With DFT (r2SCAN), we obtain for monoclinic CoAu2Sn6 (P21/c, No. 14) an average Bader volume per Co atom of 14.4 Å³, an average Bader volume per Au atom of 24.5 Å³ and an average Bader volume per Sn atom of 23.5 Å³. Calculations on tetragonal La2Ir4InSb3 (P-4m2, No. 115) with DFT (r2SCAN) yield an average Bader volume per La atom of 21.7 Å³, an average Bader volume per Ir atom of 23.8 Å³, an average Bader volume per In atom of 17.3 Å³ and an average Bader volume per Sb atom of 20.3 Å³. With DFT (r2SCAN), we obtain for SrCa3Pd (Amm2) an average Bader volume per Sr atom of 30.7 Å³, an average Bader volume per Ca atom of 32.6 Å³ and an average Bader volume per Pd atom of 55.8 Å³. Calculations on monoclinic SrTcO4I (C2/m, No. 12) with r2SCAN+rVV10 yield an average Bader volume per Sr atom of 19.3 Å³, an average Bader volume per Tc atom of 11.1 Å³, an average Bader volume per O atom of 18.8 Å³ and an average Bader volume per I atom of 55.2 Å³. Calculations on skutterudite EuFe4Sb12 with DFT (r2SCAN) yield an average Bader volume per Eu atom of 20.4 Å³, an average Bader volume per Fe atom of 13.5 Å³ and an average Bader volume per Sb atom of 26.2 Å³. Calculations on tetragonal SrAg2MnS4 (I-42m, No. 121) with DFT (r2SCAN) yield an average Bader volume per Ag atom of 20.2 Å³, an average Bader volume per Sr atom of 18.8 Å³, an average Bader volume per Mn atom of 11.7 Å³ and an average Bader volume per S atom of 25.7 Å³. Calculations on monoclinic Mg3MnPd6 (P21/m, No. 11) with DFT (r2SCAN) yield an average Bader volume per Mg atom of 5.4 Å³, an average Bader volume per Mn atom of 11.5 Å³ and an average Bader volume per Pd atom of 21.0 Å³. With DFT (r2SCAN), we obtain for orthorhombic Sr2Rh5As4 (Fmmm, No. 69) an average Bader volume per Sr atom of 18.6 Å³, an average Bader volume per Rh atom of 19.5 Å³ and an average Bader volume per As atom of 18.9 Å³. With DFT (r2SCAN), we obtain for monoclinic TiV5C3 (C2/m, No. 12) an average Bader volume per Ti atom of 9.8 Å³, an average Bader volume per V atom of 11.3 Å³ and an average Bader volume per C atom of 12.0 Å³. With DFT (r2SCAN), we obtain for orthorhombic Mo12AlGe3 (Pmmm, No. 47) an average Bader volume per Mo atom of 15.5 Å³, an average Bader volume per Al atom of 8.0 Å³ and an average Bader volume per Ge atom of 15.4 Å³. Calculations on orthorhombic FeRuP (Pnma, No. 62) with DFT (r2SCAN) yield an average Bader volume per Fe atom of 9.3 Å³, an average Bader volume per Ru atom of 13.8 Å³ and an average Bader volume per P atom of 12.3 Å³. With r2SCAN+rVV10, we obtain for triclinic C17H13NO5 (P-1, No. 2) an average Bader volume per C atom of 9.5 Å³, an average Bader volume per H atom of 5.6 Å³, an average Bader volume per O atom of 15.4 Å³ and an average Bader volume per N atom of 14.3 Å³. With r2SCAN+rVV10, we obtain for monoclinic Tl2CdU2Se6 (C2/m, No. 12) an average Bader volume per Tl atom of 31.9 Å³, an average Bader volume per Cd atom of 18.7 Å³, an average Bader volume per U atom of 20.7 Å³ and an average Bader volume per Se atom of 34.1 Å³. Calculations on monoclinic Pd5Sb (C2/m, No. 12) with DFT (r2SCAN) yield an average Bader volume per Pd atom of 15.5 Å³ and an average Bader volume per Sb atom of 16.7 Å³. With r2SCAN+rVV10, we obtain for tetragonal Ra2AmS6 (P42/nmc, No. 137) an average Bader volume per Ra atom of 29.6 Å³, an average Bader volume per Am atom of 18.3 Å³ and an average Bader volume per S atom of 27.7 Å³. Calculations on tetragonal BaPdSn3 (I4mm, No. 107) with DFT (r2SCAN) yield an average Bader volume per Ba atom of 27.7 Å³, an average Bader volume per Pd atom of 24.4 Å³ and an average Bader volume per Sn atom of 28.2 Å³.